First-principles data

compound; symmetry; system; method; result
Co2PtNiCu4(11-20); P3m1; 3.8 Å slab; r²SCAN+rVV10; "average DOS within approximately ±0.2 eV of the Fermi level 0.581 states/eV per atom; spin polarization P close to the Fermi level -47.59 %; largest single-site spin moment (m_max) 2.114 Bohr magnetons"
CrWCN; P3m1; (11-20) surface, 4.2 Å film; PBEsol+SOC; net magnetization 0.09 μB/atom